Simulation summary

With DFT-PBEsol, we obtain for Co4Ni2Pt3 [C2/m] a theoretical VBM–CBM gap of 0.00 eV.

Calculations on CdZn4S2Te3 [R3m] (-0.8% (10-10) biaxial strain) with Stillinger-Weber (force field) (remark: without LO-TO splitting) yield a maximum zone-center phonon frequency (no LO-TO splitting) of 420 cm⁻¹.

With DFT (LDA), we obtain for TeN2 [Fd-3m] a DOS within ~0.2 eV of E_F of 0.413 states/eV per atom.

Calculations on BaMg6In2 [P4/mmm] with PET-OMat-S (machine-learned potential) yield a min. optical phonon freq. at Γ (imag. as negative) of 60.95 cm⁻¹.

With DFT (r2SCAN), we obtain for Cs2RbWF6 [Fm-3m] a theoretical VBM–CBM gap of 0.00 eV.

Calculations on Rb2ZrCl6 [R-3] (+3.6% (11-20) biaxial strain, out-of-plane dimension fixed) with r2SCAN+D3(BJ) (remark: doubtful: a control may not isolate what it is meant to, or may not be quite as described) yield a strain-induced change in total energy of 7.891 meV per atom and a mean in-plane stress (negative in compression) of 1.082 GPa.

With DFT (r2SCAN), we obtain for half-Heusler ScPtBi a ν_H of 0.310, a speed of sound (longitudinal, polycrystalline) of 3.982 km s⁻¹, a shear sound speed (polycrystalline) of 2.089 km s⁻¹ and an elastic Debye temperature θ_D of 245.2 K.

With DFT (r2SCAN), we obtain for AgF [P63/mmc] a length of lattice vector a of 3.155 Å, a length of lattice vector c of 6.576 Å, a calculated density of 7.434 g/cm3 and a ⟨d_NN⟩ of 2.454 Å. As measured, AgF (rock salt (B1), Fm-3m) has a density of 7.076 g/cm³.

With DFT (r2SCAN), we obtain for Ba4CaSe5 [R-3m] a mean atomic volume of 34.5 Å³/atom.

Calculations on SrCdWMoO8 [I-4] with HSE06+BSE yield an exciton binding energy (lowest direct state) of 0.751 eV and a BSE refractive index at 589 nm of 2.112.

Calculations on TaRu3B [Pm-3m] with SevenNet-0 (machine-learned potential) yield a min. optical phonon freq. at Γ (imag. as negative) of 12.14 cm⁻¹.

Calculations on ZnPt2In [Pmm2] with DFT (LDA) (remark: without LO-TO splitting) yield a maximum zone-center phonon frequency (no LO-TO splitting) of 214 cm⁻¹.